First-principles data

crystal  space group  system  method  result
triclinic SnAl16Cu16Te15S16  No. 1  non-spin-polarized  B3LYP  heat of formation -0.78 eV atom⁻¹
monoclinic GaSe2H  No. 9  -  r²SCAN  magnetization M 0.00 μB per atom
monoclinic HfTe4  No. 11  -  r²SCAN+D4  shear modulus μ 16 GPa; modulus of elasticity in tension 39 GPa
cubic YRbCs2H6  No. 225  -  r²SCAN  bulk modulus K 16 GPa
rhombohedral AlIn31MgCa15O64  No. 160  -  r²SCAN  heat of formation -2.27 eV atom⁻¹
tetragonal RhNiMg2As2 (110)  No. 115  non-spin-polarized  r²SCAN  work function 3.50 eV
Fe4B3  Immm  -  r²SCAN  crystallographic density D_x 6.90 g/cm3; energy above the convex hull of competing phases 322 meV atom⁻¹; atomization energy per atom 5.25 eV atom⁻¹; N(E_F) 0.31 per eV per atom
tetragonal Be2PoTe  No. 122  H interstitial defect  the study of a defect (r²SCAN, against HSE06's band edges)  defect formation enthalpy at mid-gap E_F under the growth conditions most favourable to the defect 1.53 eV
triclinic Zn21K2Se22  No. 1  -  r²SCAN+rVV10  crystallographic density D_x 5.15 g/cm3; energy above the convex hull of competing phases 24 meV atom⁻¹; atomization energy per atom 3.00 eV atom⁻¹
monoclinic Os2As2TeSe  No. 4  -  r²SCAN+rVV10  V/N 18.9 A^3/atom
orthorhombic RhNiV  No. 44  -  r²SCAN  magnetization M 0.00 μB per atom
Ba6Sr4V6O25  P1  -  r²SCAN  bulk modulus K 47 GPa